Computed values

Crystal, Symmetry, Theory, Atomic volume [Å^3/atom]
Zr2BeGe3Se, "P4/nmm, No. 129", r2SCAN, 17.3